{"formula": "orthorhombic SO2", "sg": "Pmc21", "xc": "r2SCAN+D4", "computed band gap [eV]": 5.02}
{"formula": "cubic AgInC4N4", "sg": "P-43m", "case": "pressure: 3 GPa", "xc": "B3PW91", "computed band gap [eV]": 5.95}
{"formula": "tetragonal AlTiPt6", "sg": "P4/mmm", "case": "keeping the MgTiPt6 lattice", "xc": "r2SCAN-L", "computed band gap [eV]": 0.00}
{"formula": "tetragonal Al2SiSe", "sg": "I-42d", "case": "keeping the Al2SiTe lattice", "xc": "AM05", "computed band gap [eV]": 1.22}
{"formula": "LuAgS2", "sg": "C2", "xc": "PBE0", "computed band gap [eV]": 2.96}
{"formula": "BaZnCu", "sg": "P-6m2", "case": "on the lattice of BaAuCu", "xc": "vdW-DF2", "computed band gap [eV]": 0.00}
{"formula": "orthorhombic AlSe", "sg": "Pnnm", "xc": "evGW0@PBEsol", "computed band gap [eV]": 2.54}
{"formula": "L12 Pt3Mg", "xc": "rSCAN", "computed band gap [eV]": 0.00}
{"formula": "trigonal In3BN3P", "sg": "P3m1", "xc": "LDA", "computed band gap [eV]": 0.00}
{"formula": "cubic CsSbF6", "sg": "Fm-3m", "xc": "r²SCAN", "computed band gap [eV]": 6.60}
{"formula": "tetragonal Na2Mg2SbAs", "sg": "P4mm", "case": "1/1 superlattice", "xc": "HSE06", "computed band gap [eV]": 1.35}
{"formula": "Ta4NbW", "sg": "C2/m", "case": "+1.6% biaxial strain in the (010) plane", "xc": "optB86b-vdW", "computed band gap [eV]": 0.00}